Crystal, Space group, System, Functional, Remark, Stretching force constant between H and O (the 4th nearest O among the neighbors of H and of its starting site) [eV/Å²]
monoclinic HfO2, "P21/c, no. 14", "substitutional hydrogen impurity at the oxygen site, threefold-coordinated O site, charge state -1, H displaced off-site on relaxation", HSE06 hybrid DFT, "rough, as an atom is too loosely held to be harmonic", 0.7